hexagonal Zn₂CuGe [P6₃/mmc, No. 194]; DFT (PBEsol); ΔH_f: 0.1 eV atom⁻¹
orthorhombic CuPdRhZr [Pmmm, No. 47]; HSE06 hybrid DFT; ΔH_f: -0.8 eV atom⁻¹
tetragonal ZnAgTi₄ [P4/mmm, No. 123]; r2SCAN meta-GGA; ΔH_f: -0.1 eV atom⁻¹
orthorhombic SrNiGeZn₂ [Cmcm, No. 63]; r2SCAN+rVV10; ΔH_f: -0.3 eV atom⁻¹
tetragonal PbZnSb₂ [I4̄2d, No. 122]; DFT (PBEsol); ΔH_f: 0.1 eV atom⁻¹
orthorhombic ZnRh₂Pt [Cmmm, No. 65]; DFT (PBEsol); ΔH_f: -0.2 eV atom⁻¹
rhombohedral Cu₂AuLa [R3m, No. 160]; SevenNet-0 (machine-learned potential); ΔH_f: -0.4 eV atom⁻¹
hexagonal GaW₄GeC₂ [P6̄m2, No. 187]; r2SCAN meta-GGA; ΔH_f: 0.1 eV atom⁻¹
trigonal Sn₃TiS₅Se₃ [P3m1, No. 156]; DFT (PBEsol) (remark: doubtful: it includes the strain energy of another functional's geometry); ΔH_f: -0.6 eV atom⁻¹
Cd5Se2Te3 [R3m]; r2SCAN+rVV10 (remark: doubtful: it includes the strain energy of another functional's geometry); ΔH_f: -0.6 eV atom⁻¹
Ti4Pd [I4/mmm]; optB86b-vdW (remark: doubtful: it includes the strain energy of another functional's geometry); ΔH_f: -0.2 eV atom⁻¹
monoclinic AgBaSi₂P₃ [P2₁/m, No. 11]; r2SCAN meta-GGA; ΔH_f: -0.5 eV atom⁻¹
orthorhombic PtCoGeSi [Pmc2₁, No. 26]; DFT (PBEsol); ΔH_f: -0.6 eV atom⁻¹
tetragonal Ta₂ScLuO₈ [I4̄m2, No. 119]; r2SCAN meta-GGA; ΔH_f: -3.3 eV atom⁻¹
monoclinic ordered Ba₀.₅Ca₀.₅S₂ [P2/c, No. 13]; DFT (PBEsol); ΔH_f: -1.4 eV atom⁻¹
HfZrSi4C6 [Cm]; optB88-vdW (remark: doubtful: it includes the strain energy of another functional's geometry); ΔH_f: -0.1 eV atom⁻¹
orthorhombic ZnSiP₂ [Pna2₁, No. 33]; vdW-DF2; ΔH_f: -0.3 eV atom⁻¹; vs measured: ZnSiP2 (I-42d): formation enthalpy = -123.9 kJ/mol
MgSn5 [P-62m]; SevenNet-0 (machine-learned potential); ΔH_f: 0.0 eV atom⁻¹
Cu4SnSb [R-3m]; HSE06 hybrid DFT; ΔH_f: 0.1 eV atom⁻¹
tetragonal LaCaBa₁₀ [I4/mmm, No. 139]; MACE-MPA-0 (machine-learned potential); ΔH_f: 0.1 eV atom⁻¹
trigonal SnInSrH [P3m1, No. 156]; r2SCAN+rVV10 (remark: doubtful: it includes the strain energy of another functional's geometry); ΔH_f: -0.5 eV atom⁻¹
Ge3Sn2Se4Te [R3m]; DFT (PBEsol); ΔH_f: -0.3 eV atom⁻¹
Sn5Ge2Si3 [Imm2]; rev-vdW-DF2 (remark: doubtful: it includes the strain energy of another functional's geometry); ΔH_f: 0.1 eV atom⁻¹
TiTaWPt [F-43m]; DFT-LDA; ΔH_f: -0.4 eV atom⁻¹
tetragonal PtMo₂Ti₃ [P4/mmm, No. 123]; HSE06 hybrid DFT; ΔH_f: -0.4 eV atom⁻¹
YCoSi [P4/nmm]; DFT-LDA (remark: doubtful: it includes the strain energy of another functional's geometry); ΔH_f: -0.8 eV atom⁻¹
rhombohedral LiPdBa₂ [R3m, No. 160]; r2SCAN meta-GGA; ΔH_f: -0.3 eV atom⁻¹
rhombohedral ordered InP₀.₅Sb₀.₅ [R3m, No. 160]; r2SCAN meta-GGA; ΔH_f: -0.2 eV atom⁻¹
Y2CF2 [P-3m1]; RPA@r2SCAN; ΔH_f: -2.7 eV atom⁻¹
trigonal MgCd₃Se₃Te [P3m1, No. 156]; DFT-LDA; ΔH_f: -0.6 eV atom⁻¹
monoclinic AlPt [C2/m, No. 12]; MS-PBEl; ΔH_f: -1.1 eV atom⁻¹; vs measured: AlPt (P213): formation enthalpy = -47.95 kcal/mol (298 K)
cubic AlCuPt₂ [Fm3̄m, No. 225]; PET-MAD-S 1.6 (machine-learned potential); ΔH_f: -0.7 eV atom⁻¹